First-principles data

## InGaO3 (space group #8), (001)-plane biaxial strain: +1.2%
DFT (PBEsol) results
lattice constant a: 12.67 angstrom
lattice constant b: 3.269 angstrom
lattice parameter c: 6.010 angstrom
ρ_calc: 6.302 g/cm3
mean nearest-neighbor separation: 1.945 angstrom
shortest center-to-vertex distance in the In coordination polyhedron: 2.003 angstrom

## VMoGe4 (space group P21/m), -1% uniaxial strain along [100]
SevenNet-0 (machine-learned potential) results
atomic volume: 15.8 A^3/atom

## Sc2InGaO6 (space group #164)
mBJ results
directional harmonic mean hole mass ⟨1/mh*⟩⁻¹: 1.091 mₑ

## ordered Si0.5Sn0.5 (space group #225)
DFT (r2SCAN) results
density of states N(E) averaged over approximately EF ± 0.2 eV: 0.502 states/eV per atom
mean Fermi speed: 12.98 10⁵ m/s